First-principles data

## ordered Hf0.5Zr0.5O2 (Pc, monoclinic), (Al_Zr + W_Hf) complex, polar orthorhombic phase, Hf and Zr in alternate (001) planes, charge -3, spin 1, about C1 symmetry, nucleus: Zr with 7 O at 2.06 to 2.45 Å and 1 W at 2.77 Å, 2.77 Å from the atom with the most spin
r²SCAN on HSE06 geometries results
remark: hardly checked against measurements for such a metal; the isotropic part is numerically unsure by about 3 MHz; the isotropic part lacks core polarization; in a test radical the isotropic part was over 25% off the all-electron value
isotropic ⁹¹Zr hyperfine coupling a: 5.73 MHz

## baddeleyite (ZrO2), (Sr_Zr + Vac_O) complex, charge -1, spin 1/2, on the O site with 3 Zr at a mean 2.09 Å, about C1 symmetry, nucleus: Zr with 6 O at 2.07 to 2.18 Å, with the most spin
r²SCAN on HSE06 geometries results
remark: hardly checked against measurements for such a metal; much of the isotropic part may be the PAW potential's error; the isotropic part is numerically unsure by about 3 MHz; the orbital term is left out, and may be large; the isotropic part lacks core polarization; in a test radical the isotropic part was over 25% off the all-electron value
isotropic ⁹¹Zr hyperfine coupling a: -112 MHz